[HSE06] La3LuAl4O12 in Im-3m (remark: doubtful: the cell and its end members may not have kept one structure): LaAlO3–LuAlO3 mixing energy (Pm-3m endmembers as reference) = 5.564 meV per atom